Simulation summary

formula	space group	theory	result
tetragonal AuLaO	P4/nmm	r2SCAN	elastic constant (C11) 126 GPa; elastic constant (C12) 52.7 GPa; elastic constant (C13) 61.1 GPa; elastic constant (C33) 114 GPa; elastic constant (C44) 3.1 GPa; elastic constant (C66) 49.1 GPa
orthorhombic GePtTm	Pnma	r2SCAN	bulk modulus 140 GPa
monoclinic CFe$_{2}$GeSiZr$_{2}$	Cm	r2SCAN	states at the Fermi level per eV per atom of its element (Zr 4d) 0.42; states at the Fermi level per eV per atom of its element (Fe 3d) 0.40; states at the Fermi level per eV per atom of its element (Ge 4s) 0.006; states at the Fermi level per eV per atom of its element (Ge 4p) 0.089; states at the Fermi level per eV per atom of its element (Si 3p) 0.10; states at the Fermi level per eV per atom of its element (C 2p) 0.077
As2CuEr	P4/nmm, no. 129	r2SCAN	field gradient Vzz (Cu) 0.99 ×10²¹ V/m²; field gradient's asymmetry (Cu) 0.00; quadrupole coupling size (Cu) 5.27 MHz; highest NQR line (Cu) 2.64 MHz
monoclinic Li$_{2}$OS$_{2}$Ti	P2$_{1}$/c	r2SCAN	hole mass (at 4° from the normal to the ab plane) 1.4 m_e; hole mass (at 4° from a) 2.9 m_e; hole mass (along b) 3.0 m_e
NiPdIrO6	P-31c	r²SCAN+U	formation energy -0.77 eV/atom
BaGePdSi2	I4mm, no. 107	r2SCAN	colour CIELAB (L*) 74; colour CIELAB (a*) 0.00; colour CIELAB (b*) -4; colour CIELAB (C*) 4
tetragonal RhZr$_{4}$	I4/m	r2SCAN	plasma frequency 4.22 eV; rms Fermi velocity 3.78 ×10⁵ m/s; resistivity times mean free path 11.1 ×10⁻¹⁶ Ω m²; lowest plasma frequency 3.72 eV; highest plasma frequency 5.08 eV; resistivity times mean free path along best axis 7.68 ×10⁻¹⁶ Ω m²